Formula	Symmetry	System	Theory	Debye characteristic temperature from elastic data [K]
BaRa2In3Si3H3	R3	-	GGA-PBEsol	268.2
orthorhombic I$_{4}$RbTl$_{3}$	Cmmm	-	r²SCAN	97.57
rhombohedral Cd$_{3}$MgS$_{2}$Se$_{2}$	R3m	-	r²SCAN	215.3
tetragonal Be$_{2}$CuInTe$_{4}$	I$\bar{4}$2m	-	GGA-PBEsol	248.5
monoclinic Ba$_{2}$HgO$_{4}$Zn	P2/m	-	GGA-PBEsol	176.7
orthorhombic CdHgMgSe$_{4}$Zn	Pmm2	-	GGA-PBEsol	195.1
La8SSeTe4W2	C2/m, No. 12	at the lattice parameters of La8Sb2Te4SeS	r²SCAN	201.0
tetragonal Sb$_{2}$Sc	P4/nmm	-	GGA-PBEsol	237.2
monoclinic In$_{3}$Ni$_{4}$Pd$_{3}$	P2/m	-	GGA-PBEsol	258.0
orthorhombic Cu$_{2}$Ni$_{2}$RhTi	Imm2	-	r²SCAN	454.0
tetragonal BiPd$_{3}$	I4/mmm	-	GGA-PBEsol	205.2
rhombohedral KLiNb$_{2}$S$_{6}$	R3	-	GGA-PBEsol	233.7
LuGaO3	Imma	-	r²SCAN	378.7
rhombohedral La$_{4}$PTe$_{3}$	R$\bar{3}$m	-	PET-OMat-S (machine-learned potential)	217.6
orthorhombic As$_{3}$B$_{5}$NP	Imm2	-	MACE-MPA-0 (machine-learned potential)	571.2
hexagonal Ga$_{2}$Lu	P6/mmm	-	HSE	307.1
orthorhombic GaMnNiRh	Pmmm	-	LDA	419.8
triclinic Ag$_{2}$AlGaSSe$_{3}$	P1	-	GGA-PBEsol	214.8
LiZnBN2	I-4m2	-	LDA	405.9
monoclinic Cd$_{4}$Ge$_{3}$La$_{4}$Si	C2	-	GGA-PBEsol	270.3
rhombohedral Ba$_{4}$Se$_{3}$	R$\bar{3}$m	-	rev-vdW-DF2	158.7
monoclinic Nb$_{2}$Rb$_{3}$S$_{11}$	C2/c	-	GGA-PBEsol	160.7
hexagonal InSr	P6$_{3}$/mmc	-	HSE	174.2
monoclinic HfSi$_{3}$Ti$_{2}$	C2/c	-	PET-OMat-S (machine-learned potential)	491.7
Sr4Al5Sn	Amm2	on the lattice of Sr4Al5Ga	GGA-PBEsol	289.3
tetragonal CuInSiTe$_{4}$	I$\bar{4}$	-	r²SCAN	189.3
orthorhombic CaCsH$_{4}$Rb	Cmcm	-	AM05	240.9
tetragonal CdMgS$_{4}$Zn$_{2}$	I$\bar{4}$2m	-	GGA-PBEsol	301.8
monoclinic AlNO$_{8}$SiY$_{4}$	P2$_{1}$/c	-	r²SCAN	545.9
orthorhombic F$_{4}$H$_{2}$Sr	Fddd	-	HSE	326.3
trigonal CuScSe$_{2}$	P3m1	-	r²SCAN	295.6
monoclinic Cd$_{3}$Cl$_{3}$P	Pm	with the lattice vectors of Cd$_{3}$AsCl$_{3}$	HSE	164.1